DFT results

[optB88-vdW//r²SCAN+rVV10] clean (111) surface of copper, reaction OctSH → C8H17S* + H* (by S-H scission; OctSH = 1-octanethiol), in-plane cell area 1.48 nm² (remark: not checked against measurements): reaction energy from the separated reactants to the adsorbed products, with the surface annealed = -1.88 eV
[rev-vdW-DF2//r²SCAN+rVV10] amorphous Al2O3 with 7.2 OH per nm², reaction O-H* + SiH2Cl2 → O-SiH2Cl* + HCl, 1.11 nm² cell (remark: not checked against measurements; one patch of a glass that a learned potential made; other bonds change too; the slab has a lower form): final-state energy with products adsorbed, relative to reactants at infinite separation = -1.09 eV, energy of the separated products relative to the separated reactants = -0.67 eV, product desorption energy = 0.43 eV
[optB88-vdW//rev-vdW-DF2] surface reaction TiF4* + AlH3* → AlH3F* + TiF3* on the Al-terminated γ-TiAl(110) surface (remark: this method puts whole depositions too far uphill; a bond is so stretched that an adsorbate may be little more than its pieces): ΔE of reaction with adsorbates at infinite separation = 0.11 eV
[r²SCAN+rVV10] F-Si(100) surface (2×1, 1 F on each dimer atom), etch step (*Si)2(*SiF)Si• + Br2(g) → (*Si)2(*SiF)SiBr + Br(g) (the dangling bond taking Br from Br2), A_cell = 1.18 nm² (remark: not checked against measurements; other bonds change too; without the halogen atom's spin-orbit coupling): energy of the separated products relative to the separated reactants = -1.38 eV, ΔE (separated reactants → adsorbed products) = -3.15 eV